Calculated properties

r2SCAN+rVV10 predicts that TiO2 in the rutile structure ((100) film clamped to the lattice of RuO2, space group Pnn2, the ideal rutile cell's axes) (remark: not checked against measurements; the cell is polar, so this may be a frozen ferroelectric's response; undoped rutile TiO2 comes out much too soft) has an ionic polarization from formal charges of 32.4 μC/cm².
r2SCAN+rVV10 predicts that rutile TiO2 with 1 Ti replaced by Ge in a supercell of 8 formula units ((110) film coherently strained to SnO2, space group P1, ideal rutile axes with a ≤ b) (remark: not checked against measurements; for one orientation of the dopants; the cell is polar, so this may be a frozen ferroelectric's response; undoped rutile TiO2 comes out much too soft; includes local shifts around the defects) has an ionic polarization from formal charges of 20.7 μC/cm².